We ran DFT-HSE06 on CuNaF3 [Pnma, no. 62] and found that its volume per atom is 12.0 Å³ per atom.
When Ag at the Mg position (site 4 of 4) in ZnMg7O8 [P4/mmm, no. 123] (1 out of 28) is calculated with DFT-PBEsol, the theoretical max. energy gap near EF is 2.142 eV and the theoretical electronic gap between occupied and empty levels is 0.141 eV.
We ran DFT-PBEsol on InAu6Ag2Sb [C2, no. 5] and found that its average nearest-neighbor distance around Sb (CN = 12) is 2.964 Å and its average nearest-neighbor distance around In (CN = 12) is 2.939 Å.
We ran LAK on SnHf3Zn4O12 [P-1, no. 2] (remark: doubtful: it includes the strain energy of another functional's geometry) and found that its energy relative to the composition-weighted average of ZnHfO3 and ZnSnO3 in their Pnma forms is -0.178 meV atom⁻¹.
We ran HISS on orthorhombic-I ZrO2(010) (10.0 Å thick film) and found that its electron affinity (EA) is 2.90 eV. In the lab, ZrO2 (phase not stated) shows an electron affinity of 2.07 eV.
When AlCo2CrY2 [C2/m, no. 12] is calculated with PET-OMat-S (machine-learned potential), the ΘD (elastic) is 301.4 K.
We ran DFT-PBEsol on Zn2Pt3Ti2(0001) [R-3m, no. 166] (13.2 Å thick film) and found that its density of states within about 0.2 eV of the Fermi energy is 0.479 states/eV per atom.
We ran rSCAN on a sheet of SnZrSe4 (remark: doubtful) and found that its electron work function is 6.23 eV.
We ran r2SCAN+D3(BJ)-ATM on NbVO4 [I-4m2, no. 119] (remark: doubtful: the average over energy may be far from the value at the Fermi level itself, and can even change the other way) and found that its density of states within about 0.4 eV of the Fermi energy is 0.380 states/eV per atom.
When Al4GaNAs4 [Cm, no. 8] is calculated with SevenNet-l3i5 (machine-learned potential), the B0 is 75 GPa.
When AgLaBaS3(010) [P2_1/m, no. 11] (8.5 Å thick film) is calculated with DFT-HSE06, the theoretical minimum direct band gap is 2.880 eV.
When Al3In2P5 [I-4m2, no. 119] is calculated with DFT-r2SCAN, the unit cell dimension a is 3.989 Å and the cell parameter along the c axis is 28.27 Å.